{"formula": "ordered CuAl₀.₇₅Ga₀.₂₅O₂", "sg": "C2/m, no. 12", "xc": "r2SCAN", "mixing energy relative to CuAlO₂ and CuGaO₂ in the P63/mmc structure [meV per atom]": 7.714}